Calculated properties

Ti5Cr in Cmmm, +3% shear strain between [001] and [010] / rMS-RPBEl / density of states within about 0.2 eV of the Fermi level: 1.169 states/eV per atom
CuNbO3 in P21/c / HLE16 (remark: doubtful) / hole mass (harmonic mean over directions): 2.971 m_e